Calculated properties

Within r²SCAN+rVV10, face-centered cubic gold is found to have a crystal density of 18.99 g cm⁻³, an energy relative to competing phases of 2 meV/atom, an E_coh per atom of 3.81 eV/atom and a D(EF) of 0.27 per eV per atom. Experimentally, it has a density of 19.283 g/cm³ (gold, single crystal, 298 K) and a cohesive energy of 87.3 kcal/mol (fcc, heat of sublimation). Within DFT-HSE06, Ca3GeI2 in C2/m is found to have a calculated band gap of 1.17 eV. Within DFT-r2SCAN, BaSr2As2 in No. 164 is found to have a modulus of rigidity of 17 GPa and an elastic modulus (E) of 42 GPa. UB6O12 in No. 148 was studied in r²SCAN+rVV10, where its formation energy per atom equals -2.63 eV/atom.